Calculated properties

crystal, symmetry, functional, shear modulus G [GPa], Young's modulus [GPa]
ZrTi2O3, P-62m, r2SCAN+U, 124, 304
Bi6MoO12, No. 148, r2SCAN, 28, 73
AgCuSiTe3, No. 9, r2SCAN, 21, 54
ThPo2Te3, No. 63, r2SCAN+D4, 8, 20
NaCaHgAlS4, No. 7, PBEsol, 20, 50
Co11Si28, R-3m, r2SCAN, 70, 184
Ge2As2S7, No. 14, r2SCAN, 6, 15
Fe2AlSi3, No. 14, r2SCAN, 116, 279